{"formula": "BaCaCeO4", "sg": "Pmc2_1", "xc": "r2SCAN meta-GGA", "formation enthalpy [eV atom⁻¹]": -3.29}